Na2Li4W3O12 (P-1) by DFT (r2SCAN) -> mean distance from Na to its 4 nearest neighbours 2.235 Å
NaLi7O8 (No. 44) by hybrid DFT (HSE06) -> mean distance from Na to its 4 nearest neighbours 2.184 Å